When a short-circuited IrO2(100)/Hf0.5Zr0.5O2(001)/IrO2(100) capacitor with a polar Pca2_1 film and O-terminated electrodes (8 cation planes thick, ordered alloy, rutile IrO2 strained to fit the film, abrupt single-domain model, polarization counted from cubic fluorite, with 1/2 O added and 1/2 H added for each outermost cation at its top interface) is calculated with RPBE on r²SCAN+rVV10 geometries (remark: not checked against measurements), the energy difference between the polarities (polarized up minus down) is -0.74 J/m².